| formula | symmetry | system | experiment | method | remark | result |
|---|---|---|---|---|---|---|
| 4H-GeC | P63mc | - | - | DFT (LDA) | - | calculated band gap 2.12 eV |
| monoclinic P1 Se2 Te1 Y4 | P2/m | - | - | MACE-MPA-0 (machine-learned potential) | - | shear modulus (Hill average) 39.09 GPa; Young's modulus (Hill average) 98.83 GPa; highest zone-centre vibration of the computed cell 285.6 cm⁻¹; Poisson's ratio (Hill average) 0.264; longitudinal speed of sound in a polycrystal 4.694 km/s; transverse speed of sound in a polycrystal 2.657 km/s |
| tetragonal ordered Sr₀.₅Ca₀.₅RhO | P-4m2 | periodic 1/1 multilayer | - | SevenNet-l3i5 (machine-learned potential) | - | volume 17.7 Å³ per atom |
| trigonal intermetallic TlSnBi | P3m1 | - | - | DFT (PBEsol) | - | energy of formation 0.02 eV per atom |
| Y2SnGe | Amm2 | 3 + 3 superlattice | - | DFT (r2SCAN) | - | volume 25.1 Å³ per atom |
| orthorhombic intermetallic WFe₃ | Cmcm | - | - | PET-OMat-S (machine-learned potential) | - | energy of formation 0.05 eV per atom |
| trigonal intermetallic Cu₂Al₃ | P-3m1 | - | - | DFT (PBEsol) | - | energy of formation -0.17 eV per atom |
| monoclinic ordered In₀.₇₅Ga₀.₂₅Se₀.₅S₀.₅ | Pm | - | - | DFT (PBEsol) | - | lattice constant a 4.477 Å; lattice constant b 3.962 Å; lattice constant c 10.63 Å; density 5.604 g/cm³; mean distance to the nearest neighbour 2.502 Å; β of the conventional cell 90.31 ° |
| SbGaSe2Te | R3m | - | - | B3LYP | - | calculated band gap 0.64 eV |
| orthorhombic zirconium scandium copper silicide ZrScCu₂Si₂ | Pmn2₁ | periodic 2/2 multilayer | - | DFT (PBEsol) | - | density of states within about 0.4 eV of the Fermi level 0.467 states/eV per atom |
| AlInB4 | Pmmm | 1 + 1 superlattice | - | hybrid DFT (HSE06) | - | energy of formation 0.36 eV per atom |
| hexagonal manganese selenide MnSe | P6₃/mmc | - | MnSe (cubic, Fm-3m): formation enthalpy = -149 kJ/mol (298 K) | DFT (PBEsol) | not the ground state; doubtful | energy of formation -0.28 eV per atom |
| Ta6AlGa | Amm2 | 1 + 1 superlattice | - | SCAN+rVV10 | - | density of states within about 0.4 eV of the Fermi level 0.564 states/eV per atom |
| monoclinic Nb1 S1 Se1 | C2/m | - | - | r2SCAN+D3(BJ) | - | density of states within about 0.4 eV of the Fermi level 0.520 states/eV per atom |
| tetragonal lanthanum vanadium nitride LaVN₂ | P4/mmm | - | - | DFT (LDA) | - | density of states within about 0.4 eV of the Fermi level 0.456 states/eV per atom |
| tetragonal intermetallic Zr₄CoPt | I422 | - | - | LAK | - | density of states within about 0.4 eV of the Fermi level 1.176 states/eV per atom |
| orthorhombic intermetallic LaAuInGa₂ | Imm2 | - | - | PET-MAD-S 1.6 (machine-learned potential) | - | volume 22.0 Å³ per atom |
| monoclinic intermetallic HfZrAl₃ | Cc | periodic 2/2 multilayer | - | vdW-DF3-opt1 | doubtful: it includes the strain energy of another functional's geometry | energy of formation -0.48 eV per atom |
| SiGeS4 | Pc | 2 + 2 superlattice | - | PET-OMat-S (machine-learned potential) | - | bulk modulus 21 GPa |
| rhombohedral ordered Hf₂Zr₁.₅Ti₁.₅Rh | R-3m | periodic 1/1 multilayer | - | DFT (PBEsol) | - | density of states within about 0.4 eV of the Fermi level 1.125 states/eV per atom |
| Hf2GaB | R3m | - | - | hybrid DFT (HSE06) | - | density of states within about 0.4 eV of the Fermi level 0.534 states/eV per atom |
| orthorhombic intermetallic Pt₅Sn | Cmmm | - | - | DFT (r2SCAN) | - | density of states within about 0.4 eV of the Fermi level 0.754 states/eV per atom |
| Cu2Ni2InSb | P-4m2 | 2 + 2 superlattice | - | DFT (PBEsol) | - | volume 14.3 Å³ per atom |
| tetragonal intermetallic FePt₄Pd₃ | I4/mmm | - | - | DFT (LDA) | - | density of states within about 0.4 eV of the Fermi level 1.798 states/eV per atom; largest spin moment on one atom 0.000 μB; spin polarisation near the Fermi level -11.39 % |
| hexagonal barium silver bismuth antimonide Ba₂Ag₂BiSb | P-6m2 | periodic 1/1 multilayer | - | PET-MAD-S 1.6 (machine-learned potential) | - | shear modulus (Hill average) 26.82 GPa; Young's modulus (Hill average) 65.14 GPa; highest zone-centre vibration of the computed cell 133.3 cm⁻¹; Poisson's ratio (Hill average) 0.214; longitudinal speed of sound in a polycrystal 3.249 km/s; transverse speed of sound in a polycrystal 1.959 km/s |
| trigonal nickel zinc germanide Ni₂Zn₂Ge | P-3m1 | - | - | DFT (r2SCAN) | - | energy of formation -0.22 eV per atom |
| orthorhombic intermetallic Mn₂FeCo | Amm2 | periodic 1/1 multilayer | - | MACE-MPA-0 (machine-learned potential) | - | highest zone-centre vibration of the computed cell 243.4 cm⁻¹ |
| orthorhombic ordered Hf₀.₅Zr₀.₅Ge | Pmc2₁ | periodic 2/2 multilayer | - | SevenNet-l3i5 (machine-learned potential) | - | energy of formation -0.73 eV per atom |
| rhombohedral Ag1 Au1 C2 O6 | R-3 | periodic 1/1 multilayer | - | DFT (PBEsol) | doubtful: the average over energy may be far from the value at the Fermi level itself, and can even change the other way | density of states within about 0.4 eV of the Fermi level 0.495 states/eV per atom |
| rhombohedral vanadium molybdenum silicide V₃Mo₃Si₂ | R-3 | periodic 2/2 multilayer | - | PET-OMAD-S (machine-learned potential) | - | bulk modulus 220 GPa |
| hexagonal manganese chromium boride MnCrB₄ | P6/mmm | periodic 2/2 multilayer | - | DFT (PBEsol) | - | calculated band gap 0.00 eV |
| AgAuZnGeTe4 | I-4 | 1 + 1 superlattice | - | optPBE-vdW | - | volume 31.7 Å³ per atom |